First-principles data

Cu2CaP2 (#164) | PET-OMAD-S (machine-learned potential) | B_0: 81 GPa
TaLuSe4 (#13) | DFT-PBEsol (remark: without LO-TO splitting) | highest phonon wavenumber at q = 0 (without LO–TO splitting): 265 cm⁻¹
HgGaS2 (I4/mcm), on the lattice of InGaS2 | PET-OMAD-S (machine-learned potential) (remark: without LO-TO splitting) | highest phonon wavenumber at q = 0 (without LO–TO splitting): 342 cm⁻¹
Cd3LiRbO4 (#8), ε = +1% along [010], all other strain components zero | DFT-PBEsol | strain energy per atom: 0.515 meV atom⁻¹ | σ_uniaxial (tensile > 0): 1.073 GPa
K2BaTa2O7 (I4/mmm), at 8 GPa | hybrid DFT (HSE06) | calculated E_g^dir: 3.982 eV
Ga3InSb4 (#156) | PET-MAD-S 1.6 (machine-learned potential) | lowest zone-center optical phonon frequency (negative if imaginary): 33.80 cm⁻¹ | lattice thermal conductivity at 300 K, averaged over x, y and z: 13.87 W m-1 K-1 | lattice contribution to the thermal conductivity normal to the c axis at 300 K: 15.48 W m-1 K-1 | lattice thermal conductivity κ_L along c at 300 K: 10.64 W m-1 K-1 | orientation-averaged phonon thermal conductivity at 300 K for isotopically pure material: 14.04 W m-1 K-1
Hg2Cd5S6Se (#44), uniaxial strain ε = +2% along [100] | DFT (r2SCAN) | strain energy per atom: 1.463 meV atom⁻¹ | σ_uniaxial (tensile > 0): 0.900 GPa
AlPdMg4 (#97) | revTPSS (remark: doubtful: it includes the strain energy of another functional's geometry) | formation energy: -0.27 eV per atom
CaPbSSe (R3m) | DFT (r2SCAN) | reciprocal of the direction-averaged inverse hole effective mass: 0.330 m₀
HgZn4Se2Te3 (R3m), -1.2% uniaxial strain along [11-20] | DFT (r2SCAN) | volume per atom: 27.4 A^3/atom
Zn4SrBa (#71) | DFT (r2SCAN) | volume per atom: 26.6 A^3/atom
Al2In3P3As2 (#44) | MACE-MPA-0 (machine-learned potential) (remark: without LO-TO splitting) | highest phonon wavenumber at q = 0 (without LO–TO splitting): 387 cm⁻¹
MgPb3S4 (#166) | DFT-PBEsol (remark: without LO-TO splitting) | highest phonon wavenumber at q = 0 (without LO–TO splitting): 277 cm⁻¹
Zn4HgS4Te (#160) | DFT (r2SCAN) | mass density: 5.297 g/cc | mean nearest-neighbour (NN) spacing: 2.383 Å | unit-cell edge length a: 3.979 Å | c: 49.23 Å | average nearest-neighbor distance at the 4-coordinate Hg site: 2.533 Å
KCoO2 (P4/nmm) | DFT (r2SCAN) (remark: not the ground state; without LO-TO splitting) | highest phonon wavenumber at q = 0 (without LO–TO splitting): 780 cm⁻¹
silicon (#12), at 2 GPa | ωB97X | calculated band-gap energy: 5.27 eV; vs experimental value: Si (Fd-3m) at ambient pressure: band gap = 1.1 eV (bulk)
Ba4N2HI (#166), ε = +2.25% along [0001], all other strain components zero | DFT-PBEsol | calculated band-gap energy: 1.07 eV
RhPt2Cu (Pmmm) | DFT-PBEsol | volume per atom: 13.8 A^3/atom
Hf2N2S (#71) | DFT (LDA) | calculated E_g^dir: 1.940 eV
LaFeGe3 (I4mm), -1.5% biaxial strain in the (001) plane | DFT (r2SCAN) | lowest zone-center optical phonon frequency (negative if imaginary): 101.2 cm⁻¹
boron iodide (#176) | DD-RSH-CAM | calculated band-gap energy: 5.17 eV
Al4InAsSb4 (#160) | PET-OMat-S (machine-learned potential) | B_0: 48 GPa
tricobalt nitride (#182), biaxial ε_∥ = -1.5%, (11-20) plane | HISS (remark: doubtful: the cell isn't fully relaxed) | near-Fermi-level density of states (DOS, window half-width ≈ 0.2 eV): 0.212 states/eV per atom | spin polarization near the Fermi level: -29.72 % | max. atomic spin moment m_s: 2.315 μ_B | strain energy per atom: -20.94 meV atom⁻¹ | avg. in-plane stress (+ = tension): 4.486 GPa
Zn5MgS5Se (#156) | PET-MAD-S 1.6 (machine-learned potential) | formation energy: -1.09 eV per atom
PbKCsF6 (#156) | SevenNet-0 (machine-learned potential) | formation energy: -2.40 eV per atom
wurtzite zinc telluride (#186) | AM05+U | one-third of the trace of the high-frequency dielectric tensor: 8.228 | n_avg (long-wavelength limit, mean over directions): 2.868; vs experimental value: ZnTe (cubic, point group -43m, F-43m): refractive index = 2.93 (single crystal, at 690 nm); ZnTe (zincblende, F-43m): electronic permittivity = 7.3
MnOsAl (P4/nmm), +2% uniaxial strain along [100] | hybrid DFT (HSE06) | volume per atom: 12.5 A^3/atom
In3Zn3Pt2PdZr3 (#44) | r2SCAN+SOC | volume per atom: 17.8 A^3/atom
V2S3Te (#156) | rVV10 | lowest zone-center optical phonon frequency (negative if imaginary): 24.01 cm⁻¹
Ni2LaMgGe2 (#164) | DFT (r2SCAN) (remark: doubtful) | phonon resistivity ρ_ph perpendicular to c at T = 300 K: 47.92 micro-ohm cm | e-ph resistivity at 300 K (I ∥ c): 102.4 micro-ohm cm | electron-phonon coupling strength λ: 1.498 | electron MFP at 300 K: 2.776 nm
CsCl-type AlIr, uniaxial strain ε = -0.75% along [001] | hybrid DFT (HSE06) | calculated band-gap energy: 0.00 eV
GeScSbSe (#156) | r2SCAN+D3(BJ) | lowest zone-center optical phonon frequency (negative if imaginary): 12.74 cm⁻¹